Computed values

crystal  symmetry  case  functional  result
Zr-Pd-In compound ZrPdIn2  -  (001)-oriented slab, approximately 10 Å thick, indexed in the ordered unit cell, with Al on the outermost In sites  PBEsol  mean nearest-neighbour (NN) spacing 2.680 angstrom; distance between the outermost atomic planes 9.203 angstrom; nearest-neighbor distance between a substituted site and the rest of the film 2.605 angstrom
AuAgSn2  P21/m  (010) surface, 4.3 Å film  PBEsol  mean nearest-neighbour (NN) spacing 2.746 angstrom; film thickness (nucleus to nucleus) 3.225 angstrom; minimum nearest-neighbour distance 2.728 angstrom
V9Mo  C2/m  (110) surface, 8.0 Å film  r²SCAN  mean nearest-neighbour (NN) spacing 2.452 angstrom; film thickness (nucleus to nucleus) 6.830 angstrom; minimum nearest-neighbour distance 2.353 angstrom
Sc4GeTe4  C2/m  (110) surface, 7.6 Å film  r²SCAN  mean nearest-neighbour (NN) spacing 2.691 angstrom; film thickness (nucleus to nucleus) 7.644 angstrom; minimum nearest-neighbour distance 2.521 angstrom
CdHg2ZnS4 (cadmium mercury zinc sulfide)  I-42m  (100) slab, t_film = 14.3 Å  HSE06  mean nearest-neighbour (NN) spacing 2.380 angstrom; film thickness (nucleus to nucleus) 14.78 angstrom; minimum nearest-neighbour distance 2.257 angstrom
Y-Rh-Au compound Y4Rh2Au  R-3m  (10-11) slab, t_film = 4.1 Å  r²SCAN  mean nearest-neighbour (NN) spacing 2.687 angstrom; film thickness (nucleus to nucleus) 3.278 angstrom; minimum nearest-neighbour distance 2.627 angstrom
Cu3Si (copper silicide)  Pm-3m  (111) slab, t_film = 8.3 Å  r²SCAN  mean nearest-neighbour (NN) spacing 2.508 angstrom; film thickness (nucleus to nucleus) 6.361 angstrom; minimum nearest-neighbour distance 2.487 angstrom
Ni6Zn2Ge  -  (10-10) film, about 12 Å thick (on the ordered crystal's own axes), with Au for the outermost Ni  PBEsol  mean nearest-neighbour (NN) spacing 2.403 angstrom; distance between the outermost atomic planes 10.90 angstrom; nearest-neighbor distance between a substituted site and the rest of the film 2.629 angstrom
RhCo5Ni  R3m  (11-20) surface, 5.0 Å film  PBEsol  mean nearest-neighbour (NN) spacing 2.366 angstrom; film thickness (nucleus to nucleus) 3.974 angstrom; minimum nearest-neighbour distance 2.334 angstrom
Y-Sc compound YSc4  I4/mmm  (110) slab, t_film = 4.7 Å  r²SCAN  mean nearest-neighbour (NN) spacing 3.060 angstrom; film thickness (nucleus to nucleus) 2.395 angstrom; minimum nearest-neighbour distance 2.998 angstrom
Pt-Pd-Bi compound Pt4Pd4Bi  I4/mmm  (100) slab, t_film = 8.5 Å  r²SCAN  mean nearest-neighbour (NN) spacing 2.713 angstrom; film thickness (nucleus to nucleus) 7.042 angstrom; minimum nearest-neighbour distance 2.667 angstrom
RhPtNiAl3  P4mm  (110) surface, 6.2 Å film  r²SCAN  mean nearest-neighbour (NN) spacing 2.507 angstrom; film thickness (nucleus to nucleus) 4.360 angstrom; minimum nearest-neighbour distance 2.370 angstrom
Zr-Co-Pt compound Zr4CoPt  I422  (100) slab, t_film = 9.7 Å  r²SCAN  mean nearest-neighbour (NN) spacing 2.614 angstrom; film thickness (nucleus to nucleus) 8.438 angstrom; minimum nearest-neighbour distance 2.451 angstrom
V-Mo-Rh compound V5Mo4Rh  P4/mmm  (101) slab, t_film = 5.9 Å  r²SCAN  mean nearest-neighbour (NN) spacing 2.456 angstrom; film thickness (nucleus to nucleus) 4.949 angstrom; minimum nearest-neighbour distance 2.387 angstrom
Pt-Au-Zn compound Pt2AuZn6  C2/m  (010) slab, t_film = 3.8 Å  r²SCAN  mean nearest-neighbour (NN) spacing 2.554 angstrom; film thickness (nucleus to nucleus) 3.207 angstrom; minimum nearest-neighbour distance 2.521 angstrom
SeTe3Zr2  P-3m1  2D form, 1L  r²SCAN+D3(BJ)  mean nearest-neighbour (NN) spacing 2.818 angstrom; distance between the outermost atomic planes 3.621 angstrom; a-axis lattice constant 7.870 angstrom
La-Pd-In compound La2PdIn2  C2/m  (010) slab, t_film = 8.0 Å  r²SCAN  mean nearest-neighbour (NN) spacing 2.797 angstrom; film thickness (nucleus to nucleus) 7.045 angstrom; minimum nearest-neighbour distance 2.650 angstrom
CaNbO3 (calcium niobium oxide)  R3c  (11-20) slab, t_film = 8.3 Å  r²SCAN  mean nearest-neighbour (NN) spacing 2.022 angstrom; film thickness (nucleus to nucleus) 7.500 angstrom; minimum nearest-neighbour distance 1.860 angstrom
Sr-Ag-Bi compound SrAgBi  R-3m  (11-20) slab, t_film = 7.5 Å  PBEsol  mean nearest-neighbour (NN) spacing 3.030 angstrom; film thickness (nucleus to nucleus) 5.702 angstrom; minimum nearest-neighbour distance 2.841 angstrom
Pt4Cu5  I4/mmm  (001) surface, 5.7 Å film  r²SCAN  mean nearest-neighbour (NN) spacing 2.551 angstrom; film thickness (nucleus to nucleus) 3.832 angstrom; minimum nearest-neighbour distance 2.535 angstrom
Cd2PbSeTe2(010) surface  Cm  t_film = 6.8 Å  HSE06  mean nearest-neighbour (NN) spacing 2.754 angstrom; film thickness (nucleus to nucleus) 5.124 angstrom; minimum nearest-neighbour distance 2.622 angstrom
Li3AcBi2  P-3m1  (11-20) surface, 7.1 Å film  HSE06  mean nearest-neighbour (NN) spacing 2.899 angstrom; film thickness (nucleus to nucleus) 4.959 angstrom; minimum nearest-neighbour distance 2.765 angstrom
LaHfAs2  R-3m  (11-20) surface, 10.0 Å film  r²SCAN  mean nearest-neighbour (NN) spacing 2.722 angstrom; film thickness (nucleus to nucleus) 8.258 angstrom; minimum nearest-neighbour distance 2.541 angstrom
Ca-Mg-Cu compound CaMg3Cu3  P63/m  (0001) slab, t_film = 10.6 Å  r²SCAN  mean nearest-neighbour (NN) spacing 2.644 angstrom; film thickness (nucleus to nucleus) 8.648 angstrom; minimum nearest-neighbour distance 2.493 angstrom